compound & system & functional & remark & ΔE$_{B}$(Si 2p) referenced to the mean E$_{B}$ inside the Si without the defect [eV] \\
\hline
SiO$_{2}$/Si(001) (model 2) & Si atom (bonded to 1 O at 1.65 Å and 3 Si at 2.32 to 2.41 Å; 4.0 Å from the defect's centre; 2.7 Å into the Si from the interface) at a regular Si-Si bond with added H (charge -1; 1.6 Å into the Si from the interface) in a stack & HSE06 ΔSCF & atoms' shifts narrowly missed their lab check; one small model of the interface; the frozen core made Si's shifts 12% too large in test molecules & 0.38 \\